Computed values

formula & symmetry & system & method & remark & result \\
\hline
dissociation of adsorbed SiH$_{4}$ into adsorbed SiH$_{3}$ and H on Cl-precovered Mo(321) (7.2 Cl atoms per nm²) & - & 1.11 nm² cell & optB88-vdW//rev-vdW-DF2 & the same calculation in rev-vdW-DF2 missed its lab check on clean surfaces' barriers & reverse activation barrier from the separately adsorbed products 1.42 eV; TS energy vs. gas-phase reactant -0.66 eV \\
manganese substituted on a Si site at the CSL interface between C54-type TiSi$_{2}$(001) and N-terminated wurtzite AlN(000$\bar{1}$) & - & one solute atom per 0.79 nm², matched at 4:9 surface cells, rotated by 0.1°, AlN strained by 2.5% and 1.9%, with a the shortest axis and c the longest & RPBE & not checked against measurements; an idealized interface, with no sites tried inside the AlN & min E$_{seg}$ vs. substitutional solute in bulk TiSi$_{2}$ (E$_{seg}$ < 0: segregation favored) -1.58 eV \\
pristine monoclinic HfO$_{2}$($\bar{1}$11) & - & recoil ejection of O from the surface, kick along the outward normal to the O atom, which has 4 O-Hf bonds to the surface and lies 1.94 Å below the highest atom, 1.31 nm² cell at 0 K, one trajectory after a recoil of 13.7 eV & r²SCAN molecular dynamics & - & rise in potential energy 4.26 fs into the simulation 1.34 eV; rise in potential energy 8.87 fs into the simulation 3.50 eV; rise in potential energy 13.15 fs into the simulation 5.25 eV; rise in potential energy 19.19 fs into the simulation 7.13 eV; rise in potential energy 26.17 fs into the simulation 8.59 eV; rise in potential energy 32.69 fs into the simulation 9.44 eV \\
the reaction Ru(cymene)(chd)* → Ru(cyclo[CH2CHCHCHCHCH])(cymene)* + H* on Ru(10-15) precovered with 5.9 O per nm² & - & 1.69 nm² cell, chd: 1,3-cyclohexadiene, cymene: p-cymene & rev-vdW-DF2 & the barrier may be far too high, as the path may not begin at the reactant's lowest pose; the layer rearranges into a higher form than its reference, and a lower one may exist; the search may have missed a lower arrangement of the layer & breaking C-H bond distance at the TS 1.47 Å; imaginary frequency of the transition state (magnitude, rigid slab) 730 cm^-1; net Bader charge of the adsorbate at the transition state 0.01 e; zero-point vibrational energy correction to the forward reaction barrier -0.12 eV \\
amorphous Ga-Zn oxide (Ga:Zn = 5:1) & - & O atom (bonded to 3 Ga; 3.79 Å from the defect) at interstitial H (charge -1; as a hydroxyl; nearest metals Ga at 2.3 Å, Zn at 2.4 Å, Ga at 2.6 Å, Ga at 3.1 Å and Zn at 3.2 Å) & r2SCAN meta-GGA & such values missed their lab check; a learned potential made the glass; metals trap two of the electrons & nuclear quadrupole coupling constant C_Q of ¹⁷O 6.56 MHz; quadrupolar asymmetry 0.21 \\
monoclinic zirconium oxide & P2$_{1}$/c & Nb-vacancy pair (NbZr–VO), charge +2, spin 1/2, on the O site with 3 Zr at a mean 2.09 Å, about C1 symmetry, nucleus: Zr with 7 O at 2.05 to 2.28 Å, 3.4 Å from the atom with the most spin & PBEsol on HSE06 geometries & - & atomic spin population (Voronoi partitioning) 0.009 electrons \\
(0001) slab in vacuum with 6 cation layers cleaved from bulk wurtzite ZnO (space group P6_3mc) & - & 2×2 cell, with 3 × (OH⁻ added on the positive face and H⁺ added on the negative face) per 36 Å² cell & r²SCAN+rVV10 & not checked against measurements & cation-plane spacing d(1–2), numbered inwards from the face at the positive end of the polarisation 2.724 Å; cation-plane spacing d(2–3), numbered inwards from the face at the positive end of the polarisation 2.643 Å; cation-plane spacing d(3–4), numbered inwards from the face at the positive end of the polarisation 2.642 Å; cation-plane spacing d(4–5), numbered inwards from the face at the positive end of the polarisation 2.642 Å; cation-plane spacing d(5–6), numbered inwards from the face at the positive end of the polarisation 2.646 Å \\
α-cristobalite SiO$_{2}$(101) surface with 4.9 single silanol groups per nm² & - & band of the O-H stretch of weakly hydrogen-bonded OH bonded to Si (one mode per cell) at the reacting site before the step O-Ru(EtCp)* + N2H4 → O-Ru(NHNH2)* + EtCpH (earlier: Ru(EtCp)(dmpd) binds at O-H and loses dmpd as Hdmpd; dmpd = 2,4-dimethylpentadienyl), 1.6 nm² cell & r²SCAN+rVV10 & such values missed their lab check in r2SCAN+rVV10 & harmonic frequency 3684 cm^-1; harmonic vibrational frequency upon H-to-D isotopic substitution 2683 cm^-1 \\